Simulation summary

We ran HISS on interstitial Ir in β-Si3N4 (P63/m) (net spin 1 μB at charge -2 and 0 μB at charge -3, in a metastable form at charge -3) (remark: one charge is never the lowest (negative U); this method missed its lab check) and found that its transition level above valence band (-2/-3) is 5.13 eV and its transition level below conduction band (-2/-3) is 1.49 eV. We ran detailed balance with unit sticking on rev-vdW-DF2 on AlH2F adsorbed on Mo(110) (remark: this method missed its lab check on binding energies; some starts fell apart, so it may be short-lived) and found that its log10 of the desorption rate constant in s⁻¹ (200 °C) is -14.7, its log10 of the desorption rate constant in s⁻¹ (300 °C) is -9.3 and its log10 of the desorption rate constant in s⁻¹ (400 °C) is -5.5. When Pt on Si's site in 4H-SiC (P63mc) (on the hexagonal site of Si, net spin 0 μB at charge +2 and 1 μB at charge +1) is calculated with DD-r2SCAN (remark: such values missed their lab check), the relaxation energy (charge +2, from the geometry of charge +1) is 0.28 eV, the Huang Rhys factor (charge +2, from the geometry of charge +1) is 4.2, the effective phonon energy (charge +2, along the +2/+1 configuration coordinate) is 55 meV, the relaxation energy (charge +1, from the geometry of charge +2) is 0.30 eV, the Huang Rhys factor (charge +1, from the geometry of charge +2) is 4.4 and the effective phonon energy (charge +1, along the +2/+1 configuration coordinate) is 58 meV. When gaseous Mg(SiH3)2 (name: bis(silyl)magnesium) is calculated with binary-encounter-Bethe (BEB) theory on Hartree-Fock orbitals with an ωB97M-V threshold (remark: not checked against measurements), the peak total electron-impact ionization cross section is 12.9 Å² and the electron energy at the peak of the ionization cross section is 52 eV. We ran r2SCAN-D4//ωB97X-D3(BJ) on H⁻ formation via the gas-phase ion-pair process SnH + e → H⁻ + Sn⁺ + e (remark: not checked against measurements) and found that its thermochemical threshold energy at 0 K is 9.11 eV. When the removal of one surface atom as WO2(g) on initially bare W(110), after adsorbing 3.5 O per nm² (0.85 nm² cell) is calculated with r2SCAN+rVV10 (remark: not checked against measurements; an upper bound), the removal energy (at the easiest site found, with any ligands taken from the surface) is 11.10 eV. When perovskite SrTiO3 with 1 Zn for Ti and 2 Nb for Ti in 8 formula units (lowest arrangement found, stress-free, space group P1) is calculated with DFT (PBEsol) (remark: not checked against measurements; functionals give different space groups), the calculated band gap is 1.4 eV. We ran r2SCAN with semicore states on an In atom (bonded to 5 O at 2.09 to 2.20 Å) in a-InGaZnO4 (cooling rate 270 K/ps) (pristine, quenched model 6) (remark: such values missed their lab check, which had only other elements; a learned potential made the glass) and found that its quadrupole coupling C_Q of ¹¹⁵In is 191 MHz. When the reaction cyclo[CH(O)CHCH2CHCHCH]* → cyclo[CCH(O)CHCH2CHCH]* + H* on Ir(211) is calculated with harmonic transition-state theory on r2SCAN+rVV10//rev-vdW-DF2 (remark: the same calculation in rev-vdW-DF2 missed its lab check on barriers), the log10 of the forward rate constant in s⁻¹ (200 °C) is 5.2, the log10 of the forward rate constant in s⁻¹ (300 °C) is 6.6, the log10 of the forward rate constant in s⁻¹ (400 °C) is 7.5 and the log10 of the backward rate constant in s⁻¹ (300 °C, per site at unit coverages) is 4.5. When a C atom (bonded to 2 H, O and C; one of 2 alike) of gaseous ethylene glycol (molecule in vacuo) is calculated with RPBE ΔSCF on r2SCAN+rVV10 geometries, the core-level C 1s binding energy (from the vacuum level, calibrated to one measured line) is 292.22 eV and the core-level C 1s binding-energy shift (relative to C bonded to 4 H in gaseous CH4) is 1.38 eV. When the gas-phase dissociative electron attachment e⁻ + BCl(OH) → B(OH) + Cl⁻ is calculated with B2GP-PLYP-D3(BJ)//ωB97X-D3(BJ) (remark: not checked against measurements), the thermochemical threshold energy at 0 K is -0.35 eV. We ran DD-PBE0 on HSE06 geometries on the (V_O–C_O) defect complex in ZrHfO4 (Pc) (polar orthorhombic phase, Hf and Zr in alternate (001) planes, charge +3, spin 1/2, on the O site with 1 Hf and 2 Zr at a mean 2.11 Å and the O site with 2 Hf and 1 Zr at a mean 2.11 Å, about C1 symmetry, nucleus: O with 2 Hf at 2.08 to 2.22 Å and 2 Zr at 2.14 to 2.25 Å, 4.23 Å from the atom with the most spin) and found that its isotropic ¹⁷O hyperfine coupling a is -8.28 MHz, its axial ¹⁷O hyperfine coupling b (A∥ = a + 2b) is -3.32 MHz, its quadrupole coupling eQVzz/h of ¹⁷O is -1.40 MHz and its net spin on the atom (in its Voronoi cell) is 0.019 electrons. When Si (Fd-3m) (in uniaxial strain normal to (110), lateral lattice held) is calculated with r2SCAN meta-GGA, the lowest phonon frequency (over a small supercell's wavevectors without the translations, negative if imaginary, at 21% tensile strain) is 4.08 THz. When loss of neutral OH on electron ionization of gas-phase Si(OH) to leave Si⁺ and 2 free electrons is calculated with B2GP-PLYP-D3(BJ)//ωB97X-D3(BJ) (remark: not checked against measurements), the thermochemical threshold energy at 0 K is 13.02 eV. When alpha-ThSi2-type LaGe2 (I41/amd) (at the r2SCAN equilibrium geometry) is calculated with HSE06 hybrid DFT, the ballistic conductance per area (across the (001) plane) is 0.427 ×10¹⁵ S/m², the ballistic conductance per area (across the (100) plane) is 0.353 ×10¹⁵ S/m², the ballistic conductance per area (across the (110) plane) is 0.379 ×10¹⁵ S/m², the ballistic conductance per area (across the (101) plane) is 0.367 ×10¹⁵ S/m² and the ballistic conductance per area (across the (111) plane) is 0.386 ×10¹⁵ S/m². When a Cl atom (bonded to Si of the surface) of reacted MoCl5 (split into Cl4Mo (on Ni and Si) and Cl (on Si)) on bare NiSi (010) substrate (Pnma axes, b < a, c) (at a coverage of 0.89/nm²) is calculated with r2SCAN+rVV10 (remark: the thin slab distorts; the surface is metastable, as it has a lower form; other products may be lower), the bond length Cl-Si (to the surface) is 2.08 Å and the height above the adsorbate-free surface's top heavy atom is 2.1 Å. We ran rev-vdW-DF2 on Rh(acac)(cod) adsorbed on Rh(111) precovered with 2.5 CH3 per nm² (1.57 nm² cell, acac: acetylacetonate, cod: 1,5-cyclooctadiene) (remark: the layer rearranges into a higher form than its reference, and a lower one may exist; the search may have missed a lower arrangement of the layer) and found that its shortest bond from adsorbate Rh to surface Rh is 3.03 Å, its shortest bond from adsorbate C to surface Rh is 2.15 Å, its shortest bond from adsorbate O to surface Rh is 2.09 Å, its longest C-C bond length within the adsorbate is 1.54 Å, its longest Rh-O bond length within the adsorbate is 2.12 Å and its longest C-O bond length within the adsorbate is 1.39 Å. When Pt in place of one Si atom in the top plane of the Si-terminated MnP-type RhSi(011) surface (axes chosen so that b < a < c) is calculated with r2SCAN+rVV10 on rescaled rev-vdW-DF2 geometries (remark: the same calculation in rev-vdW-DF2 missed its lab check on pure metals), the substitution energy (Pt taken from solid Pt, Si returned to solid Si) is 2.12 eV and the segregation energy (from the like site 4.2 Å deep, negative if this site is favored) is -1.09 eV. When a Ga atom (bonded to 5 O at 1.84 to 2.16 Å) in amorphous In-Ga-Zn-O (In:Ga:Zn = 2:2:1) (pristine, quenched model 7) is calculated with HSE06 on r2SCAN geometries (remark: such values missed their lab check; a learned potential made the glass), the quadrupole coupling C_Q of ⁷¹Ga is 14.0 MHz. When PCl3 adsorbed on methylated amorphous SiO2 (a model of SiOCH), with 2.8 Si-CH3 and 1.4 OH per nm² (1.45 nm² cell, gas at 10 Pa) is calculated with transition-state theory on ωB97M-V//r2SCAN+rVV10 (remark: not checked against measurements; one patch of a glass that a learned potential made; the slab may have a lower form), the log10 of the equilibrium fractional coverage by the intact molecule, ignoring reactions (250 °C) is -7.4. When the transition state for diffusion of F into the Al/Co-terminated CoAl(110) surface (1.5 F atoms/nm², between its most stable site on the surface and that up to 2.15 Å deep) is calculated with rev-vdW-DF2, the height of F above the clean surface's top atoms is -1.09 Å, the distance from F to the nearest Al is 1.89 Å, the distance from F to the nearest Co is 2.04 Å and the Bader charge of F is -0.96 e. When polar orthorhombic (Pca21) HfO2 with Sr on 3.12% of the cation sites and compensating vacancies on 1.56% of the O sites ((001) film at -3% biaxial strain, one quasi-random Hf31SrO63 cell, uniform polarization reversal through the tetragonal structure) is calculated with DFT-LDA (remark: the same calculation in r2SCAN+rVV10 missed its lab check; real films switch at far lower fields), the intrinsic coercive field from the path's steepest slope (forward) is 14.3 MV/cm and the intrinsic coercive field from the path's steepest slope (backward) is 8.5 MV/cm. When the volatilization of 2 formula units of crystalline ZnCl2 as one Zn2Cl4 molecule (layered solid with P42/nmc symmetry and 2 formula units per primitive unit cell) is calculated with r2SCAN+rVV10//rev-vdW-DF2 (remark: the same calculation in rev-vdW-DF2 missed its lab check on differences between like compounds), the static sublimation energy (no vibrations) is 219.4 kJ/mol and the sublimation enthalpy at 298 K is 214.5 kJ/mol. When slip along [0001] on the (10-10) plane of GaP (P63mc) (glide plane in the 2.22 Å interlayer gap) is calculated with HSE06 on r2SCAN geometries (remark: not checked against measurements; the cell has little or no gap), the unstable stacking fault energy (relaxed only along the normal) is 1975 mJ/m².